Computed values

At the GAM level, Cr3Rh4 [C2/m] (remark: doubtful: it includes the strain energy of another functional's geometry) shows a formation energy of 0.14 eV per atom.

At the DFT-HSE06 level, LiAgAl2S4 [I-4] shows a formation energy of -1.17 eV per atom.

According to SCAN+rVV10, BaAuNiSn2 [P4/nmm] (remark: doubtful: it includes the strain energy of another functional's geometry) has a formation energy of -0.58 eV per atom.

At the DFT-PBEsol level, Fe9Al2Ga [P-3m1] shows a formation energy of -0.16 eV per atom.

At the DFT-HSE06 level, Lu2Ni2Sn [P4/mbm] (remark: doubtful: it includes the strain energy of another functional's geometry) shows a formation energy of -0.65 eV per atom.

According to DFT-r2SCAN, Ta3C2 [R-3m] has a formation energy of -0.75 eV per atom.

At the WC level, TiVMo2N4 [P-6m2] (remark: doubtful: it includes the strain energy of another functional's geometry) shows a formation energy of -1.27 eV per atom.

According to DFT-PBEsol, Ti6NO2 [P-31m] has a formation energy of -1.78 eV per atom.

At the DFT-r2SCAN level, Hf2Ni2Au [P4/mbm] shows a formation energy of -0.60 eV per atom.

According to WC, Sn2PbP2Se6 [P-3] has a formation energy of -0.21 eV per atom.

At the DFT-HSE06 level, NbMo3Cu2Al6 [P3m1] (remark: doubtful: it includes the strain energy of another functional's geometry) shows a formation energy of -0.28 eV per atom.

According to r²SCAN+SOC, Ir8Si3Ge [Pm] (remark: doubtful: it includes the strain energy of another functional's geometry) has a formation energy of -0.35 eV per atom.

According to DFT-PBEsol, Sr2P [R-3m] has a formation energy of -0.86 eV per atom.

At the DFT-PBEsol level, In4GaAs5 [I4/m] shows a formation energy of -0.05 eV per atom.

At the DFT (LDA) level, MgPb3S2Se2 [R-3m] (remark: doubtful: it includes the strain energy of another functional's geometry) shows a formation energy of -0.75 eV per atom.

At the DFT-HSE06 level, KZnP [P63/mmc] shows a formation energy of -0.51 eV per atom.

According to DFT-HSE06, Ca2CdSb2 [Cmc21] has a formation energy of -0.91 eV per atom.

At the MACE-MPA-0 (machine-learned potential) level, Ru7Rh2Pt5 [P3m1] shows a formation energy of 0.01 eV per atom.

According to DFT-PBEsol, TlCrVI6 [P312] has a formation energy of -0.63 eV per atom.

At the DFT-HSE06 level, ZrNi6Si4 [P-6m2] shows a formation energy of -0.71 eV per atom.

At the SOGGA level, CdIrSn2 [Cmcm] shows a formation energy of -0.22 eV per atom.

At the PET-OMat-S (machine-learned potential) level, Nb6IrAu [Pm-3] shows a formation energy of -0.26 eV per atom.

According to DFT-PBEsol, CeRuSi3 [I4mm] has a formation energy of -0.75 eV per atom.

According to DFT-r2SCAN, SrRh2Ga2 [Fddd] has a formation energy of -0.77 eV per atom.

According to DFT-PBEsol, Hf2ZrNbN4 [R-3m] has a formation energy of -1.72 eV per atom.

According to DFT-r2SCAN, ZrTa7C4 [P3m1] has a formation energy of -0.72 eV per atom.

At the DFT-r2SCAN level, PdAg5 [Cmmm] shows a formation energy of -0.05 eV per atom.

At the DFT-r2SCAN level, TaNb3W4 [I4mm] shows a formation energy of -0.05 eV per atom.

At the DFT-r2SCAN level, Pt2NiCu3 [I41/amd] shows a formation energy of -0.10 eV per atom.

According to rMS-RPBEl, ZnSnPBi [Cc] has a formation energy of 0.00 eV per atom.

At the r²SCAN+D4 level, FrAuSe [Cmcm] shows a formation energy of -0.83 eV per atom.

According to DFT-PBEsol, NaSi3Ge3 [Cmc21] has a formation energy of 0.02 eV per atom.